Simulation summary

Compound & Symmetry & System & Functional & Result \\
\hline
USb2 (uranium diantimonide) & P4/nmm & 121Sb Mössbauer spectroscopy & r2SCAN+rVV10 & mean IS (vs. InSb) -0.15 mm/s \\
RuInCa2O6 & P21/c & - & r2SCAN shifted to the HSE06 gap & n(0) 2.28; ε∞ 5.20; real refractive index (589 nm) 2.43; zero-frequency electronic birefringence Δn(0) 0.049; birefringence Δn at 589 nm 0.080; direct-transition absorption onset at α = 1 × 10⁴ cm⁻¹ 2.79 eV \\
CuPt6Y2B & R-3m & - & DFT-r2SCAN & 4d orbital population per Y atom (occupied states) 1.9; centroid of the occupied Y 4d PDOS (EF = 0) -3.10 eV; 5d orbital population per Pt atom (occupied states) 9.0; centroid of the occupied Pt 5d PDOS (EF = 0) -3.33 eV; 3d orbital population per Cu atom (occupied states) 9.7; centroid of the occupied Cu 3d PDOS (EF = 0) -2.62 eV \\
IrCa2LiO6 & P21/c & - & DFT-HSE06 & computed Eg^dir 0.92 eV \\
CuTa2O6 (copper(II) tantalate) & P-1 & - & DFT-r2SCAN & formation energy -2.5 eV atom⁻¹ \\
ZnCd2MgSe4 & I-4 & - & r2SCAN+rVV10 & Zn quadrupolar coupling magnitude 0.676 MHz; highest NQR transition frequency for Zn 0.203 MHz; electric field gradient (EFG) Vzz at selenium nuclei -7.52 ×10²¹ V/m²; asymmetry parameter η of the Se EFG tensor 0.28 \\
Na2MgO2 & P21/c & - & DFT-r2SCAN & average volume of sodium atoms by Bader partitioning 9.1 Å³; average volume of magnesium atoms by Bader partitioning 5.1 Å³; average volume of oxygen atoms by Bader partitioning 21.2 Å³ \\
Al11ZnTi4 & P4mm & - & DFT-r2SCAN & average volume of titanium atoms by Bader partitioning 12.1 Å³; average volume of zinc atoms by Bader partitioning 17.2 Å³; average volume of aluminum atoms by Bader partitioning 16.6 Å³ \\